Calculated properties

r²SCAN on HSE06 geometries predicts that P on the O site (P_O) in IGZO (InGaZnO4) (space group P2/m) (Ga and Zn ordered in rows, charge +2, spin 1/2, on the O site with 2 Ga and 2 Zn at a mean 2.03 Å, about C1 symmetry, nucleus: In with 6 O at 2.06 to 2.38 Å, 3.06 Å from the atom with the most spin) (remark: this charge is never the stable one; the isotropic part lacks core polarization) has an A_iso(¹¹⁵In) of 91.1 MHz and an anisotropic ¹¹⁵In hyperfine interaction constant b (A∥ = a + 2b) of 5.74 MHz.
PBEsol on HSE06 geometries predicts that interstitial N (N_i) in bixbyite indium oxide (space group Ia-3) (charge 0, spin 1/2, about C1 symmetry, nucleus: In with 6 O at 2.07 to 2.30 Å, 2.99 Å from the atom with the most spin) (remark: the isotropic part lacks core polarization) has an A_iso(¹¹⁵In) of -52.3 MHz and an anisotropic ¹¹⁵In hyperfine interaction constant b (A∥ = a + 2b) of 0.90 MHz.